Compound & Space group & Theory & Remark & Enthalpy of formation [eV atom⁻¹] \\
\hline
TiTeSe & Cm & DFT (LDA) & doubtful: it includes the strain energy of another functional's geometry & -0.92 \\